monoclinic hafnium oxide (P2<sub>1</sub>/c, no. 14), (F<sub>O</sub>–Sc<sub>Hf</sub>) defect complex, +1 charge state, spin-1/2, at the O site with 3 Hf neighbors at an average distance of 2.08 Å, near-C1 symmetry; HSE06; spin population summed over all F atoms 0.01 electrons; spin population summed over all Hf atoms -0.03 electrons; spin population summed over all O atoms 1.03 electrons; spin population summed over all Sc atoms -0.01 electrons